Calculated properties

compound; case; functional; remark; result
gaseous AsHI; name: hydridoiodoarsenic; CCSD(T)//ωB97X-D3(BJ); not checked against measurements; "vertical ionization energy 8.40 eV; adiabatic ionization energy 8.42 eV; adiabatic electron affinity 1.74 eV"
gaseous SnF4(OMe2); name: (dimethyl ether)tetrafluorotin; PBE0-D3(BJ)//ωB97X-D3(BJ); not checked against measurements; "vertical ionization energy 11.79 eV; adiabatic ionization energy (the cation is in loosely held pieces) 10.13 eV; vertical electron affinity 0.49 eV; adiabatic electron affinity (the anion is in loosely held pieces) 1.92 eV; anion vertical detachment energy (the anion is in loosely held pieces) 4.22 eV"
gaseous ZnMe(OMe); name: methoxo(methyl)zinc; ωB97M-V//ωB97X-D3(BJ); not checked against measurements; "vertical ionization energy 9.46 eV; adiabatic ionization energy 9.06 eV"
gaseous Ru(allyl)Cl(CO)3; name: (allyl)tricarbonylchlororuthenium; B2GP-PLYP-D3(BJ)//ωB97X-D3(BJ); not checked against measurements; "vertical ionization energy 9.26 eV; adiabatic ionization energy 8.68 eV; adiabatic electron affinity (the anion is rearranged) 1.21 eV; anion vertical detachment energy (the anion is rearranged) 2.80 eV"
gaseous OsH; name: osmium monohydride; PBE0-D3(BJ)//ωB97X-D3(BJ); not checked against measurements; "vertical ionization energy 8.11 eV; adiabatic ionization energy 8.11 eV; vertical electron affinity 0.90 eV"
gaseous SeOF2; name: difluorooxoselenium; PBE0-D3(BJ)//ωB97X-D3(BJ); not checked against measurements; "vertical ionization energy 12.15 eV; adiabatic ionization energy 11.74 eV; vertical electron affinity 0.11 eV; anion vertical detachment energy 3.76 eV"
gaseous ZrF4(thf); name: tetrafluoro(tetrahydrofuran)zirconium; ωB97M-V//ωB97X-D3(BJ); not checked against measurements; "vertical ionization energy 11.10 eV; adiabatic ionization energy (the cation is in loosely held pieces) 9.95 eV"
gaseous Ti(MeCp)F3; name: trifluoro(methylcyclopentadienyl)titanium; B2GP-PLYP-D3(BJ)//ωB97X-D3(BJ); not checked against measurements; "vertical ionization energy 9.62 eV; adiabatic ionization energy 9.09 eV; vertical electron affinity 0.26 eV; adiabatic electron affinity 1.07 eV; anion vertical detachment energy 1.60 eV"
gaseous AlCp; name: (cyclopentadienyl)aluminium; B2GP-PLYP-D3(BJ)//ωB97X-D3(BJ); not checked against measurements; "vertical ionization energy 7.92 eV; adiabatic ionization energy 7.56 eV"
gaseous ScCl2(OEt); name: dichloro(ethoxo)scandium; CCSD(T)//ωB97X-D3(BJ); not checked against measurements; "vertical ionization energy 10.87 eV; adiabatic ionization energy 10.07 eV; vertical electron affinity 0.90 eV; adiabatic electron affinity 1.10 eV; anion vertical detachment energy 1.36 eV"
gaseous P(OH)2; name: dihydroxophosphorus; r2SCAN-D4//ωB97X-D3(BJ); not checked against measurements; "vertical ionization energy 7.68 eV; adiabatic ionization energy 7.26 eV"
gaseous C2H6; name: ethane; ωB97M-V//ωB97X-D3(BJ); -; "vertical ionization energy 12.37 eV; adiabatic ionization energy 11.30 eV"
gaseous Zn(OH)(dmap); name: (1-dimethylamino-2-propoxo)(hydroxo)zinc; ωB97M-V//ωB97X-D3(BJ); not checked against measurements; "vertical ionization energy 8.85 eV; adiabatic ionization energy (the cation is rearranged) 7.97 eV"
gaseous N2H; name: diazenyl radical; ωB97M-V//ωB97X-D3(BJ); "not checked against measurements; the neutral has a lower form"; "vertical ionization energy 9.37 eV; adiabatic electron affinity (the anion is in loosely held pieces) 1.10 eV"
gaseous BeI; name: beryllium monoiodide; r2SCAN-D4//ωB97X-D3(BJ); not checked against measurements; "vertical ionization energy 8.42 eV; adiabatic ionization energy 8.36 eV; vertical electron affinity 0.93 eV; adiabatic electron affinity 1.18 eV; anion vertical detachment energy 1.44 eV"
gaseous GaOCl; name: chlorooxogallium; ωB97M-V//ωB97X-D3(BJ); not checked against measurements; "vertical ionization energy 10.24 eV; adiabatic ionization energy 10.00 eV; vertical electron affinity 0.73 eV; adiabatic electron affinity 1.82 eV; anion vertical detachment energy 3.01 eV"
gaseous SnH2F; name: fluorodihydridotin; PBE0-D3(BJ)//ωB97X-D3(BJ); not checked against measurements; "vertical ionization energy 9.06 eV; adiabatic ionization energy 8.08 eV; vertical electron affinity 1.69 eV; adiabatic electron affinity 2.29 eV; anion vertical detachment energy 2.70 eV"
gaseous SiCl2(C2H4); name: dichloro(ethylene)silicon; r2SCAN-D4//ωB97X-D3(BJ); not checked against measurements; "vertical ionization energy 9.21 eV; adiabatic ionization energy 8.35 eV; adiabatic electron affinity (the anion is rearranged) 0.72 eV; anion vertical detachment energy (the anion is rearranged) 2.46 eV"
gaseous C2H5F; name: fluoroethane; ωB97M-V//ωB97X-D3(BJ); unsure, as CCSD(T) disagrees; vertical ionization energy 12.26 eV
gaseous MnS; name: manganese monosulfide; r2SCAN-D4//ωB97X-D3(BJ); not checked against measurements; "vertical ionization energy 8.28 eV; adiabatic ionization energy 8.25 eV; vertical electron affinity 1.61 eV"
gaseous BMe2(SMe); name: (methanethiolato)dimethylborane; B2GP-PLYP-D3(BJ)//ωB97X-D3(BJ); not checked against measurements; "vertical ionization energy 9.38 eV; adiabatic ionization energy 8.92 eV"
gaseous SiEt(NMe2)2; name: bis(dimethylamido)(ethyl)silicon; B2GP-PLYP-D3(BJ)//ωB97X-D3(BJ); not checked against measurements; "vertical ionization energy 6.20 eV; adiabatic ionization energy 5.01 eV; vertical electron affinity 0.09 eV; adiabatic electron affinity 0.88 eV; anion vertical detachment energy 1.50 eV"
gaseous La(iPr-fmd); name: (N,N'-diisopropylformamidinato)lanthanum; r2SCAN-D4//ωB97X-D3(BJ); "not checked against measurements; a ground state's spin is unsure"; "vertical ionization energy 4.23 eV; adiabatic ionization energy (the cation is rearranged) 4.15 eV; vertical electron affinity 0.59 eV; adiabatic electron affinity 0.71 eV"
gaseous CH3CF2CH3; name: 2,2-difluoropropane; r2SCAN-D4//ωB97X-D3(BJ); this method's mean absolute error is over its lab check's limit; vertical ionization energy 11.51 eV